Calculated properties

DFT (PBEsol) predicts that a thin film exposing the (11-20) face of RbBS<sub>2</sub> (ca. 8 Å thick) has a computed band gap of 2.67 eV.
rev-vdW-DF2 gives In substituting for Nb in NbAs in I41md (1 in 18) (remark: doubtful: it includes the strain energy of another functional's geometry) a substitution energy of 3.22 eV.